Simulation summary

* Na2Mg3Br8 in R-3m: DFT-r2SCAN E_f -1.73 eV/atom
* rock salt lutetium bismuthide in No. 225: r²SCAN+rVV10 E_f -0.93 eV/atom
* fcc indium, treated as non-magnetic: r²SCAN+rVV10 E_f 0.00 eV/atom
* Sc7ZrW12O48 in No. 1: DFT-r2SCAN E_f -2.77 eV/atom
* NbNiOs in No. 194: DFT-r2SCAN E_f -0.30 eV/atom
* HfCuSi in I4/mmm: DFT-r2SCAN E_f -0.65 eV/atom
* CuBi2As in No. 123: DFT-r2SCAN E_f 0.22 eV/atom
* Hf16Ti16C31S in No. 123, treated as non-magnetic: DFT-r2SCAN E_f -0.97 eV/atom
* Pb5Ti5O14 in No. 1: r²SCAN+U+rVV10 E_f -2.44 eV/atom
* Cu3ZrSe3 in No. 2: r²SCAN+rVV10 E_f -0.59 eV/atom
* Sr26PbO27 in Fm-3m: r²SCAN0 E_f -2.88 eV/atom
* BiAsO4 in I41/a: r²SCAN+rVV10 E_f -1.50 eV/atom [experimental value: BiAsO4 (phase not stated): formation enthalpy -795.21 kJ/mol (298.15 K)]
* HoGeSi in No. 63: DFT (LDA) E_f -0.66 eV/atom
* titanium(IV) sulfide in No. 166: r²SCAN+rVV10 E_f -1.49 eV/atom [experimental value: TiS2 (P-3m1): formation enthalpy -400.8 kJ/mol (298.15 K)]
* Ag3Cd2F7 in No. 36: r²SCAN+rVV10 E_f -1.80 eV/atom
* chalcopyrite ZGP in No. 122: DFT-HSE06 E_f -0.28 eV/atom [experimental value: formation enthalpy -96.7 kJ/mol]